DFT results

[HSE] Ag2HgGeTe4 (#82), substitutional cobalt on the silver site (site 1 of 2), on 1 of 8 sublattice sites (remark: doubtful: the moment doesn't fit the electron count, so bands are partly filled on this k-mesh): calculated widest gap in the density of states around E_F = 0.422 eV, calculated E_LUMO − E_HOMO = 0.000 eV, total spin magnetic moment of the cell = 2.75 Bohr magnetons, highest spin magnetic moment among all atomic sites = 2.406 Bohr magnetons
[PBEsol+SOC] Tl2ZrF6 (#164), substitutional indium on the thallium site, on 1 of 6 sublattice sites: calculated widest gap in the density of states around E_F = 3.514 eV, calculated E_LUMO − E_HOMO = 3.514 eV
[GGA-PBEsol] Cs2OsO2F4 (#12), neutral oxygen vacancy, simulation box of 36 atoms: calculated widest gap in the density of states around E_F = 0.641 eV, calculated E_LUMO − E_HOMO = 0.034 eV
[HSE12] Li2AgMnCl6 (#1), neutral silver-on-lithium antisite defect (site 2 of 2), simulation box of 30 atoms: calculated widest gap in the density of states around E_F = 2.432 eV, calculated E_LUMO − E_HOMO = 1.030 eV, total spin magnetic moment of the cell = 12 Bohr magnetons, highest spin magnetic moment among all atomic sites = 3.994 Bohr magnetons
[HSE] MoSeTe (#186), substitutional antimony on the tellurium site, 12.5% Sb doping (remark: doubtful): calculated widest gap in the density of states around E_F = 0.539 eV
[SCAN0] laitakarite (Bi4Se3) (R-3m) (remark: doubtful): calculated widest gap in the density of states around E_F = 0.673 eV, calculated E_LUMO − E_HOMO = 0.673 eV
[HSE] alpha-Li3Sb, at a (0001) biaxial strain of +2.4%: calculated widest gap in the density of states around E_F = 1.101 eV, calculated E_LUMO − E_HOMO = 1.101 eV; vs experimental value: Li3Sb (hexagonal, P63/mmc): band gap = 1.0 eV (n-type)
[HISS] VSb2Se4 (#12): calculated widest gap in the density of states around E_F = 1.741 eV, calculated E_LUMO − E_HOMO = 1.741 eV, highest spin magnetic moment among all atomic sites = 2.715 Bohr magnetons